First-principles data

Q: What does r²SCAN give for neutral In on the As site in In2BP2As [I-4m2, tetragonal] (30-atom cell, from the pure elements)?
A: The E_form is 2.04 eV.

Q: What does PBE give for neutral In on the Al site in In2ScAlO6 [P-6m2, hexagonal] (40-atom cell, from the pure elements) (remark: doubtful: it includes the strain energy of another functional's geometry)?
A: The E_form is 4.19 eV.

Task: estimate the PBEsol result for neutral La on the In site (site 5 of 5) in Lu2LaIn5Ga4 [Pmm2, orthorhombic] (24-atom cell, from the pure elements).
Answer: E_form 0.72 eV

Task: estimate the PBEsol result for a neutral Al vacancy in Nb2AlC MAX phase [P6_3/mmc, hexagonal] (32-atom cell, from the pure elements).
Answer: E_form 3.41 eV

Task: estimate the MS2 result for a neutral Al vacancy (site 1 of 2) in ScAl2InO6 [R3] (40-atom cell, from the pure elements) (remark: doubtful: it includes the strain energy of another functional's geometry).
Answer: E_form 12.15 eV

Task: estimate the PET-OMat-S (machine-learned potential) result for a neutral B vacancy in MnB2 (manganese diboride) [P6/mmm, hexagonal] (24-atom cell, B-rich) (remark: not the ground state).
Answer: E_form 0.40 eV

Task: estimate the SevenNet-0 (machine-learned potential) result for a neutral Ge vacancy (site 3 of 3) in Ge3Si3N8 [Pm, monoclinic] (28-atom cell, from the pure elements).
Answer: E_form 8.78 eV

Q: What does MACE-MPA-0 (machine-learned potential) give for neutral Cu on the Pd site in PdCu7 [Pmmm, orthorhombic] (32-atom cell, Pd-rich)?
A: The E_form is 0.28 eV.

Q: What does PET-OMat-S+D3(BJ) (machine-learned potential) give for a neutral Li interstitial in SeS2 [C2] (24-atom cell, Se-rich)?
A: The E_form is -1.24 eV.

Q: What does PBE+D3(BJ) give for a neutral F vacancy in rutile magnesium fluoride [P4_2/mnm, tetragonal] (24-atom cell, F-rich) (remark: doubtful: a missing or small moment may come from starting with too little spin, or none)?
A: The E_form is 7.56 eV.

Task: estimate the LDA result for neutral Ga on the P site (next to 4 Al) in GaAl4P5 [Imm2, orthorhombic] (30-atom cell, from the pure elements) (remark: doubtful: it includes the strain energy of another functional's geometry).
Answer: E_form 3.72 eV

Q: What does r²SCAN give for a neutral Pb vacancy (site 2 of 2) in Pb3Se2Te [Immm] (30-atom cell, from the pure elements) (remark: doubtful)?
A: The E_form is 2.08 eV.